Relaxed structures from a DFT study of a Ga dangling bond (backed by three N) near the interface of HfO2 on GaN(0001)

They can include metastable forms and reference structures, such as a clean host or a free molecule. Learned potentials proposed many of the starting structures, and made any amorphous part.

A reaction's end (Ga75H6Hf36N75O73), relaxed in r2SCAN:
265
Lattice="11.4785 0 0 -0.4415 11.47 0 0.3635 -0.1144 23.3649" pbc="T T T"
N 6.715 0.419 0.077
N 8.941 2.601 0.063
N 5.776 3.375 0.069
N 2.561 3.977 0.104
N 10.973 4.727 0.133
N 4.888 6.379 0.113
N 1.833 7.025 0.136
N 10.25 7.872 0.098
N 0.995 10.252 0.109
N 0.566 1.589 0.166
N 7 8.636 0.207
N 4.162 9.345 0.21
N 8.007 5.638 0.264
N 9.326 10.925 0.322
N 3.665 0.977 0.361
Ga 4.367 4.566 0.714
Ga 0.553 8.429 0.701
Ga 8.817 9.076 0.72
Ga 8.481 0.845 0.776
Ga 10.725 2.913 0.799
Ga 7.545 3.787 0.771
Ga 1.255 5.262 0.793
Ga 9.833 6.108 0.82
Ga 5.839 10.08 0.841
Ga 2.795 10.594 0.764
Ga 5.389 1.625 0.865
Ga 2.241 2.201 0.885
Ga 6.629 6.858 0.94
Ga 3.55 7.603 0.887
Ga -0.34 11.387 0.978
N 8.464 0.761 2.744
N 7.571 3.814 2.745
N 4.438 4.572 2.713
N 0.509 8.391 2.705
N 8.879 9.134 2.721
N 5.374 1.54 2.797
N 2.263 2.256 2.822
N 10.672 3.002 2.774
N 1.351 5.316 2.757
N 9.773 6.099 2.775
N 6.66 6.854 2.845
N 3.571 7.619 2.813
N 5.821 9.974 2.794
N 2.724 10.665 2.756
N -0.379 11.414 2.876
Ga 6.708 0.273 3.422
Ga 3.603 0.978 3.401
Ga 8.899 2.534 3.401
Ga 5.792 3.334 3.388
Ga 2.69 4.057 3.397
Ga 11.079 4.798 3.407
Ga 8.016 5.586 3.423
Ga 4.882 6.331 3.422
Ga 1.79 7.103 3.397
Ga 10.22 7.893 3.38
Ga 7.127 8.664 3.407
Ga 4.051 9.416 3.4
Ga 0.976 10.137 3.422
Ga 9.304 10.911 3.406
Ga 0.498 1.748 3.455
N 5.798 3.308 5.344
N 6.696 0.238 5.364
N 3.595 0.987 5.354
N 0.491 1.759 5.396
N 8.895 2.525 5.366
N 2.698 4.061 5.358
N 11.084 4.814 5.373
N 8.007 5.589 5.375
N 4.901 6.351 5.369
N 1.804 7.109 5.363
N 10.209 7.882 5.353
N 7.125 8.646 5.365
N 4.039 9.401 5.357
N 0.945 10.154 5.378
N 9.318 10.923 5.363
Ga 8.455 0.737 6.007
Ga 5.365 1.509 5.965
Ga 2.269 2.266 5.979
Ga 10.653 3.039 6.031
Ga 7.568 3.801 5.99
Ga 4.467 4.569 5.986
Ga 1.369 5.328 6.008
Ga 9.774 6.102 6.01
Ga 6.67 6.866 5.998
Ga 3.573 7.625 5.996
Ga 0.485 8.377 6.02
Ga 8.886 9.146 6.02
Ga 5.8 9.92 5.992
Ga 2.715 10.671 5.993
Ga 11.088 11.435 5.992
N 11.528 -0.018 7.946
N 5.374 1.49 7.906
N 2.27 2.266 7.926
N 7.576 3.793 7.942
N 4.477 4.567 7.93
N 5.788 9.912 7.94
N 2.705 10.672 7.94
N 8.456 0.722 7.96
N 10.662 3.044 8.006
N 1.37 5.328 7.977
N 9.766 6.099 7.978
N 6.663 6.867 7.957
N 3.567 7.623 7.96
N 0.472 8.377 7.984
N 8.883 9.151 7.982
Ga 3.609 0.995 8.534
Ga 5.796 3.27 8.528
Ga 2.719 4.043 8.549
Ga 6.682 0.213 8.583
Ga 0.523 1.747 8.597
Ga 8.883 2.501 8.582
Ga 11.085 4.843 8.644
Ga 7.989 5.588 8.578
Ga 4.894 6.35 8.59
Ga 1.809 7.115 8.611
Ga 7.106 8.657 8.614
Ga 4.033 9.407 8.593
Ga 0.929 10.18 8.564
Ga 9.344 10.931 8.629
Ga 10.181 7.875 8.658
N 6.691 0.198 10.531
N 3.632 0.999 10.457
N 5.801 3.249 10.453
N 2.755 4.031 10.487
N 7.958 5.578 10.525
N 4.016 9.414 10.55
N 0.921 10.193 10.499
N 0.555 1.76 10.573
N 8.884 2.479 10.553
N 4.865 6.349 10.557
N 1.787 7.111 10.596
N 10.162 7.871 10.637
N 7.081 8.671 10.557
N 9.367 10.943 10.591
N 11.094 4.854 10.66
Ga 2.363 2.259 11.129
Ga 10.663 3.024 11.079
Ga 7.534 3.773 11.052
Ga 4.519 4.524 11.124
Ga 1.462 5.272 11.15
Ga 6.652 6.89 11.132
Ga 0.458 8.444 11.124
Ga 2.693 10.713 11.086
Ga 8.43 0.67 11.178
Ga 5.384 1.488 11.154
Ga 3.558 7.653 11.19
Ga 11.567 -0.025 11.259
Ga 9.671 6.094 11.315
Ga 8.833 9.173 11.294
Ga 5.756 9.938 11.273
H 8.666 9.347 12.821
O 10.592 2.8 12.933
O 7.494 3.635 12.916
O 4.832 4.239 12.946
O 2.501 11.02 12.871
O 5.356 1.285 12.956
O 2.512 2.369 13.02
O 2.088 5.262 12.953
O 6.419 6.907 12.977
O 0.665 8.636 12.989
O 0.322 0.075 13.132
O 8.3 0.614 13.105
O 9.16 6.088 13.083
O 3.406 7.862 13.077
O 5.635 9.924 13.134
H 9.755 8.195 13.785
Hf 8.813 2.471 13.915
Hf 1.565 7.05 13.888
Hf 0.7 1.932 13.983
Hf 6.506 5.112 14.079
Hf 3.92 0.83 14.162
Hf 5.154 8.039 14.184
Hf 3.396 4.357 14.354
Hf 1.236 10.196 14.353
H 9.988 8.432 14.456
O 4.745 6.037 14.621
Hf 6.897 11.073 14.647
O 11.442 6.003 14.667
Hf 9.444 6.199 15.028
O 6.836 8.998 14.975
O 8.913 4.118 15.062
O 1.863 0.801 15.165
O 1.503 3.415 15.185
O 3.086 10.457 15.177
O 10.465 1.844 15.37
O 2.438 5.918 15.423
O 5.575 0.396 15.543
O 7.767 1.706 15.543
O 3.986 2.535 15.459
O 1.473 8.277 15.482
O 7.45 6.361 15.599
O 6.047 4.103 15.762
O 11.308 10.126 15.802
O 8.561 10.704 15.871
O 4.307 8.387 16.117
Hf 0.708 4.941 16.313
O 9.68 7.898 16.428
Hf 10.721 0.174 16.673
Hf 6.013 2.233 16.698
Hf 7.813 8.818 16.687
O 10.012 5.239 16.841
Hf 9.367 3.136 16.912
Hf 4.202 10.4 16.858
Hf 2.516 2.217 17.044
Hf 2.989 7.139 16.999
O 6.248 10.186 17.128
Hf 0.006 8.591 17.233
O 4.653 5.853 17.298
O 2.436 4.35 17.357
Hf 6.676 5.472 17.419
O 0.736 6.584 17.507
O 0.856 1.178 17.562
O 7.537 3.466 17.597
O 11.415 3.567 17.572
O 3.558 0.523 17.708
O 6.839 7.518 17.943
O 2.075 8.912 17.869
O 9.801 1.429 18.042
O 4.432 2.837 18.103
O 10.647 10.222 18.213
O 6.126 0.932 18.349
O 8.204 9.575 18.676
Hf 3.828 4.739 18.797
Hf 10.416 5.662 18.843
O 8.446 5.858 18.78
O 4.442 9.847 18.85
O 3.079 6.73 19.064
O 10.544 7.679 19.148
Hf 11.529 2.263 19.184
Hf 6.391 10.585 19.163
O 2.13 2.73 19.318
O 5.873 4.869 19.253
Hf 4.328 1.158 19.621
O 10.078 3.749 19.597
Hf 7.89 7.6 19.735
Hf 2.871 8.937 19.72
Hf 9.652 10.49 19.959
O 11.408 0.578 20.325
O 8.365 0.183 20.434
O 2.358 10.731 20.357
O 6.442 8.949 20.464
O 5.714 0.072 20.743
O 5.546 2.518 20.69
O 1.355 5.141 20.731
O 1.377 7.922 20.865
O 3.899 4.705 20.953
O 9.05 8.742 20.993
O 10.054 5.915 21.055
O 4.015 7.919 21.118
Hf 6.145 4.419 21.164
O 6.889 6.47 21.182
O 2.957 1.502 21.329
O 11.662 2.874 21.273
O 7.932 3.436 21.255
Hf 10.862 7.841 21.297
O 11.168 9.876 21.255
Hf 2.13 3.356 21.426
Hf 2.642 6.446 21.429
Hf 7.094 1.35 21.498
Hf 1.449 -0.048 21.618
Hf 9.981 3.944 21.643
Hf 5.777 8.037 22.074
H 8.269 5.762 22.638
H 3.984 0.965 22.707
H 9.795 10.811 22.675

A reaction's end (Ga75H6Hf36N75O73), relaxed in r2SCAN:
265
Lattice="11.4785 0 0 -0.4415 11.47 0 0.3635 -0.1144 23.3649" pbc="T T T"
N 6.715 0.421 0.077
N 8.94 2.602 0.063
N 5.775 3.376 0.068
N 2.56 3.978 0.103
N 10.972 4.728 0.132
N 4.888 6.381 0.112
N 1.832 7.026 0.135
N 10.249 7.873 0.097
N 0.994 10.253 0.108
N 0.565 1.59 0.166
N 6.999 8.637 0.206
N 4.161 9.347 0.209
N 8.006 5.639 0.264
N 9.325 10.927 0.321
N 3.664 0.978 0.359
Ga 4.366 4.567 0.713
Ga 0.552 8.431 0.7
Ga 8.816 9.077 0.719
Ga 8.48 0.847 0.775
Ga 10.724 2.914 0.798
Ga 7.544 3.789 0.77
Ga 1.254 5.264 0.792
Ga 9.832 6.11 0.819
Ga 5.838 10.081 0.84
Ga 2.794 10.596 0.763
Ga 5.388 1.626 0.864
Ga 2.24 2.203 0.885
Ga 6.628 6.859 0.939
Ga 3.549 7.605 0.885
Ga -0.341 11.388 0.977
N 8.463 0.763 2.743
N 7.57 3.815 2.744
N 4.437 4.573 2.712
N 0.508 8.392 2.704
N 8.878 9.135 2.72
N 5.373 1.541 2.796
N 2.262 2.257 2.821
N 10.671 3.003 2.774
N 1.35 5.317 2.756
N 9.772 6.101 2.774
N 6.659 6.855 2.844
N 3.57 7.62 2.812
N 5.82 9.975 2.793
N 2.723 10.667 2.755
N -0.38 11.415 2.875
Ga 6.707 0.274 3.421
Ga 3.602 0.979 3.4
Ga 8.898 2.535 3.4
Ga 5.791 3.335 3.387
Ga 2.689 4.058 3.396
Ga 11.078 4.8 3.406
Ga 8.015 5.587 3.422
Ga 4.881 6.332 3.421
Ga 1.789 7.104 3.397
Ga 10.219 7.894 3.379
Ga 7.126 8.665 3.406
Ga 4.05 9.418 3.399
Ga 0.975 10.139 3.421
Ga 9.303 10.912 3.405
Ga 0.497 1.75 3.454
N 5.797 3.309 5.343
N 6.695 0.239 5.363
N 3.594 0.988 5.353
N 0.49 1.761 5.395
N 8.894 2.526 5.365
N 2.697 4.063 5.357
N 11.083 4.816 5.372
N 8.006 5.591 5.375
N 4.9 6.352 5.368
N 1.803 7.11 5.362
N 10.208 7.883 5.352
N 7.124 8.647 5.364
N 4.038 9.402 5.356
N 0.945 10.155 5.377
N 9.317 10.924 5.362
Ga 8.455 0.738 6.006
Ga 5.364 1.51 5.964
Ga 2.268 2.267 5.979
Ga 10.652 3.041 6.03
Ga 7.567 3.802 5.989
Ga 4.466 4.57 5.986
Ga 1.368 5.329 6.007
Ga 9.773 6.104 6.01
Ga 6.669 6.867 5.997
Ga 3.572 7.626 5.995
Ga 0.484 8.379 6.019
Ga 8.885 9.147 6.019
Ga 5.799 9.921 5.992
Ga 2.714 10.673 5.992
Ga 11.087 11.436 5.991
N 11.527 -0.017 7.945
N 5.373 1.491 7.905
N 2.269 2.267 7.925
N 7.575 3.794 7.941
N 4.477 4.568 7.929
N 5.788 9.914 7.939
N 2.704 10.673 7.939
N 8.455 0.724 7.959
N 10.661 3.045 8.005
N 1.37 5.329 7.976
N 9.766 6.1 7.977
N 6.662 6.868 7.957
N 3.566 7.624 7.959
N 0.471 8.378 7.983
N 8.882 9.153 7.981
Ga 3.608 0.997 8.533
Ga 5.795 3.271 8.528
Ga 2.718 4.045 8.548
Ga 6.681 0.214 8.582
Ga 0.523 1.748 8.596
Ga 8.882 2.502 8.582
Ga 11.085 4.844 8.643
Ga 7.988 5.59 8.577
Ga 4.893 6.351 8.589
Ga 1.808 7.116 8.61
Ga 7.105 8.658 8.613
Ga 4.032 9.408 8.592
Ga 0.929 10.181 8.563
Ga 9.343 10.932 8.629
Ga 10.18 7.876 8.657
N 6.69 0.199 10.531
N 3.631 1.001 10.456
N 5.8 3.25 10.452
N 2.754 4.032 10.486
N 7.957 5.579 10.524
N 4.015 9.415 10.549
N 0.92 10.194 10.498
N 0.555 1.761 10.572
N 8.883 2.48 10.553
N 4.864 6.351 10.556
N 1.786 7.112 10.595
N 10.161 7.873 10.636
N 7.08 8.672 10.556
N 9.366 10.944 10.59
N 11.093 4.856 10.659
Ga 2.363 2.26 11.128
Ga 10.662 3.025 11.079
Ga 7.533 3.774 11.05
Ga 4.519 4.525 11.124
Ga 1.462 5.273 11.149
Ga 6.651 6.891 11.131
Ga 0.457 8.446 11.123
Ga 2.692 10.714 11.086
Ga 8.429 0.671 11.177
Ga 5.384 1.489 11.153
Ga 3.557 7.654 11.189
Ga 11.567 -0.024 11.258
Ga 9.67 6.095 11.314
Ga 8.832 9.175 11.293
Ga 5.755 9.939 11.272
H 8.664 9.347 12.819
O 10.591 2.801 12.932
O 7.493 3.636 12.915
O 4.831 4.24 12.945
O 2.5 11.021 12.87
O 5.356 1.286 12.955
O 2.511 2.37 13.019
O 2.087 5.263 12.952
O 6.418 6.908 12.976
O 0.664 8.638 12.988
O 0.322 0.077 13.131
O 8.3 0.615 13.104
O 9.158 6.09 13.082
O 3.405 7.863 13.076
O 5.634 9.925 13.133
H 9.752 8.192 13.782
Hf 8.812 2.472 13.914
Hf 1.564 7.051 13.887
Hf 0.699 1.934 13.982
Hf 6.505 5.114 14.078
Hf 3.919 0.832 14.162
Hf 5.153 8.04 14.183
Hf 3.395 4.358 14.353
Hf 1.235 10.198 14.352
H 9.987 8.431 14.451
O 4.744 6.039 14.62
Hf 6.896 11.075 14.646
O 11.44 6.004 14.666
Hf 9.443 6.2 15.027
O 6.835 9 14.974
O 8.912 4.12 15.061
O 1.862 0.803 15.164
O 1.502 3.416 15.183
O 3.085 10.458 15.175
O 10.464 1.846 15.369
O 2.437 5.92 15.422
O 5.574 0.397 15.542
O 7.766 1.707 15.542
O 3.985 2.537 15.458
O 1.472 8.279 15.481
O 7.449 6.362 15.598
O 6.046 4.104 15.761
O 11.306 10.128 15.801
O 8.559 10.706 15.87
O 4.306 8.388 16.116
Hf 0.707 4.943 16.312
O 9.679 7.9 16.427
Hf 10.72 0.175 16.672
Hf 6.012 2.234 16.697
Hf 7.811 8.819 16.686
O 10.01 5.24 16.84
Hf 9.366 3.137 16.911
Hf 4.201 10.401 16.857
Hf 2.515 2.218 17.043
Hf 2.988 7.14 16.999
O 6.247 10.186 17.128
Hf 0.005 8.593 17.231
O 4.652 5.854 17.297
O 2.435 4.351 17.356
Hf 6.675 5.473 17.418
O 0.735 6.585 17.506
O 0.855 1.179 17.561
O 7.536 3.467 17.596
O 11.414 3.568 17.571
O 3.557 0.525 17.707
O 6.839 7.519 17.942
O 2.074 8.914 17.868
O 9.8 1.43 18.041
O 4.431 2.838 18.102
O 10.647 10.223 18.212
O 6.126 0.933 18.349
O 8.203 9.576 18.675
Hf 3.827 4.74 18.796
Hf 10.415 5.664 18.841
O 8.444 5.858 18.779
O 4.441 9.85 18.85
O 3.077 6.73 19.064
O 10.541 7.68 19.147
Hf 11.528 2.264 19.183
Hf 6.39 10.587 19.162
O 2.129 2.733 19.317
O 5.872 4.87 19.252
Hf 4.328 1.159 19.62
O 10.077 3.751 19.597
Hf 7.89 7.601 19.734
Hf 2.87 8.938 19.719
Hf 9.651 10.491 19.958
O 11.408 0.579 20.324
O 8.365 0.184 20.433
O 2.357 10.732 20.357
O 6.442 8.95 20.463
O 5.714 0.073 20.742
O 5.546 2.519 20.689
O 1.353 5.143 20.731
O 1.376 7.923 20.864
O 3.897 4.706 20.952
O 9.049 8.744 20.993
O 10.052 5.917 21.054
O 4.014 7.92 21.117
Hf 6.144 4.42 21.163
O 6.888 6.471 21.181
O 2.956 1.503 21.327
O 11.661 2.874 21.273
O 7.931 3.437 21.254
Hf 10.86 7.842 21.296
O 11.166 9.877 21.254
Hf 2.128 3.357 21.425
Hf 2.641 6.447 21.428
Hf 7.093 1.352 21.497
Hf 1.448 -0.047 21.617
Hf 9.981 3.946 21.642
Hf 5.776 8.039 22.072
H 8.268 5.764 22.637
H 3.983 0.966 22.706
H 9.794 10.813 22.674

A reaction's end (Ga75H6Hf36N75O73), relaxed in HSE06:
265
Lattice="11.4785 0 0 -0.4415 11.47 0 0.3635 -0.1144 23.3649" pbc="T T T"
N 6.718 0.423 0.089
N 8.944 2.601 0.08
N 5.777 3.38 0.079
N 2.565 3.98 0.114
N 10.972 4.724 0.15
N 4.885 6.39 0.132
N 10.25 7.872 0.105
N 0.993 10.253 0.123
N 0.568 1.592 0.186
N 1.835 7.025 0.16
N 7 8.638 0.218
N 4.162 9.347 0.226
N 8.005 5.639 0.276
N 9.328 10.927 0.336
N 3.663 0.98 0.366
Ga 4.369 4.571 0.722
Ga 0.551 8.43 0.711
Ga 8.821 9.076 0.731
Ga 8.483 0.845 0.789
Ga 10.727 2.912 0.815
Ga 7.547 3.789 0.778
Ga 1.255 5.259 0.805
Ga 9.832 6.109 0.828
Ga 2.793 10.599 0.773
Ga 5.388 1.628 0.87
Ga 2.243 2.203 0.898
Ga 3.549 7.608 0.907
Ga 5.84 10.082 0.852
Ga 6.631 6.861 0.952
Ga -0.338 11.389 0.99
N 4.439 4.574 2.72
N 0.509 8.392 2.714
N 8.88 9.135 2.73
N 8.465 0.762 2.755
N 5.375 1.541 2.802
N 2.265 2.258 2.833
N 10.673 3.002 2.787
N 7.571 3.814 2.752
N 1.352 5.316 2.767
N 9.774 6.1 2.782
N 3.572 7.621 2.829
N 5.822 9.976 2.802
N 2.726 10.667 2.764
N 6.661 6.855 2.854
N -0.377 11.415 2.887
Ga 6.708 0.275 3.427
Ga 3.605 0.979 3.407
Ga 8.899 2.536 3.407
Ga 5.793 3.335 3.392
Ga 2.692 4.059 3.404
Ga 11.079 4.799 3.413
Ga 8.017 5.586 3.428
Ga 4.884 6.333 3.429
Ga 1.79 7.103 3.404
Ga 10.221 7.893 3.385
Ga 7.128 8.666 3.413
Ga 4.053 9.419 3.407
Ga 0.978 10.138 3.427
Ga 9.306 10.912 3.412
Ga 0.5 1.749 3.461
N 5.8 3.308 5.348
N 6.697 0.239 5.367
N 3.597 0.988 5.358
N 0.493 1.76 5.401
N 8.896 2.526 5.371
N 2.701 4.062 5.363
N 11.086 4.815 5.377
N 8.009 5.59 5.379
N 4.904 6.351 5.374
N 1.806 7.109 5.368
N 10.211 7.883 5.356
N 7.127 8.647 5.369
N 4.041 9.403 5.362
N 0.949 10.155 5.381
N 9.32 10.924 5.367
Ga 8.457 0.738 6.008
Ga 5.367 1.51 5.967
Ga 2.271 2.267 5.98
Ga 10.654 3.04 6.031
Ga 7.57 3.802 5.992
Ga 4.469 4.569 5.989
Ga 1.371 5.328 6.008
Ga 9.775 6.103 6.011
Ga 6.673 6.866 5.999
Ga 3.576 7.626 5.997
Ga 0.487 8.378 6.02
Ga 8.888 9.147 6.02
Ga 5.802 9.921 5.994
Ga 2.717 10.673 5.995
Ga 11.091 11.435 5.992
N 11.532 -0.018 7.943
N 5.377 1.491 7.907
N 2.274 2.266 7.925
N 7.578 3.794 7.943
N 4.481 4.567 7.931
N 5.791 9.913 7.94
N 2.709 10.673 7.941
N 8.458 0.724 7.96
N 10.664 3.044 8.005
N 1.373 5.329 7.976
N 9.769 6.099 7.976
N 6.666 6.867 7.957
N 3.571 7.624 7.959
N 0.476 8.378 7.981
N 8.886 9.152 7.98
Ga 3.612 0.996 8.532
Ga 5.799 3.27 8.528
Ga 2.721 4.044 8.544
Ga 6.684 0.213 8.58
Ga 0.526 1.747 8.59
Ga 8.885 2.502 8.579
Ga 11.088 4.843 8.638
Ga 7.992 5.59 8.575
Ga 4.897 6.351 8.587
Ga 1.813 7.116 8.605
Ga 10.186 7.876 8.649
Ga 7.109 8.656 8.609
Ga 4.036 9.407 8.591
Ga 0.933 10.181 8.56
Ga 9.347 10.932 8.622
N 6.694 0.196 10.526
N 3.634 1 10.455
N 8.886 2.481 10.549
N 5.805 3.248 10.453
N 2.756 4.031 10.481
N 7.963 5.579 10.522
N 4.019 9.414 10.547
N 0.926 10.194 10.493
N 0.559 1.761 10.564
N 11.098 4.852 10.649
N 4.868 6.349 10.552
N 1.791 7.112 10.587
N 10.171 7.873 10.623
N 7.085 8.668 10.551
N 9.372 10.945 10.581
Ga 7.538 3.775 11.048
Ga 2.365 2.261 11.12
Ga 10.667 3.023 11.068
Ga 4.52 4.523 11.114
Ga 1.463 5.274 11.136
Ga 6.655 6.888 11.128
Ga 0.465 8.445 11.115
Ga 2.697 10.713 11.083
Ga 11.573 -0.024 11.248
Ga 8.434 0.669 11.165
Ga 5.387 1.485 11.152
Ga 3.561 7.652 11.184
Ga 9.68 6.097 11.301
Ga 8.84 9.173 11.276
Ga 5.761 9.935 11.263
H 8.68 9.344 12.808
O 10.594 2.784 12.918
O 7.499 3.647 12.915
O 4.814 4.235 12.938
O 2.071 5.267 12.944
O 2.503 11.019 12.868
O 5.356 1.27 12.952
O 2.504 2.375 13.013
O 6.417 6.897 12.973
O 0.675 8.633 12.98
O 0.329 0.075 13.12
O 8.304 0.613 13.09
O 9.199 6.106 13.071
O 3.411 7.855 13.07
O 5.65 9.913 13.125
H 9.755 8.203 13.773
Hf 8.816 2.469 13.902
Hf 1.565 7.051 13.889
Hf 0.698 1.928 13.976
Hf 6.473 5.103 14.074
Hf 3.919 0.826 14.162
Hf 5.156 8.036 14.18
Hf 3.37 4.348 14.338
Hf 1.235 10.2 14.345
H 9.976 8.441 14.448
O 4.733 6.033 14.612
Hf 6.892 11.075 14.623
O 11.446 6.009 14.679
Hf 9.445 6.197 15.015
O 6.827 9.004 14.988
O 8.965 4.104 15.051
O 1.864 0.801 15.152
O 1.497 3.413 15.18
O 3.083 10.466 15.176
O 10.465 1.834 15.359
O 2.435 5.912 15.416
O 5.578 0.385 15.543
O 7.757 1.705 15.515
O 3.98 2.529 15.453
O 1.468 8.283 15.475
O 7.449 6.315 15.573
O 6.037 4.092 15.761
O 11.309 10.131 15.799
O 8.548 10.718 15.872
O 4.295 8.386 16.107
Hf 0.71 4.943 16.313
O 9.673 7.903 16.416
Hf 10.728 0.176 16.674
Hf 6.024 2.228 16.692
Hf 7.82 8.853 16.694
O 10.007 5.249 16.844
Hf 9.381 3.14 16.896
Hf 4.196 10.391 16.86
Hf 2.527 2.217 17.041
Hf 2.986 7.13 16.998
Hf 0.008 8.583 17.22
O 6.234 10.174 17.152
O 2.441 4.342 17.349
O 4.654 5.853 17.304
Hf 6.676 5.467 17.406
O 0.756 6.586 17.486
O 0.858 1.192 17.556
O 7.548 3.465 17.575
O 11.403 3.582 17.582
O 3.558 0.524 17.712
O 6.86 7.508 17.917
O 2.08 8.899 17.869
O 9.811 1.44 18.03
O 4.432 2.83 18.103
O 10.629 10.213 18.201
O 6.127 0.93 18.352
O 8.189 9.571 18.688
Hf 3.831 4.735 18.797
Hf 10.397 5.656 18.847
O 8.437 5.853 18.8
O 4.424 9.862 18.86
O 3.075 6.717 19.067
O 10.589 7.664 19.143
Hf 11.532 2.263 19.184
O 5.876 4.858 19.244
Hf 6.379 10.581 19.177
O 2.127 2.752 19.327
Hf 4.347 1.157 19.612
O 10.092 3.749 19.617
Hf 7.854 7.596 19.736
Hf 2.867 8.914 19.725
Hf 9.651 10.479 19.957
O 11.414 0.563 20.309
O 8.368 0.172 20.44
O 2.337 10.69 20.378
O 6.425 8.936 20.468
O 5.725 0.075 20.745
O 5.561 2.51 20.692
O 1.366 5.129 20.794
O 1.385 7.905 20.889
O 3.911 4.698 20.953
O 9.051 8.714 20.967
O 10.067 5.907 21.06
O 4.014 7.91 21.13
Hf 6.155 4.408 21.151
O 6.872 6.464 21.193
O 2.958 1.48 21.318
O 11.668 2.852 21.281
O 7.941 3.424 21.27
Hf 10.864 7.83 21.294
O 11.146 9.871 21.269
Hf 2.135 3.342 21.432
Hf 7.105 1.348 21.505
Hf 2.653 6.436 21.461
Hf 1.444 -0.06 21.617
Hf 10 3.938 21.657
Hf 5.769 8.034 22.094
H 3.972 0.969 22.714
H 8.267 5.762 22.651
H 9.804 10.807 22.693
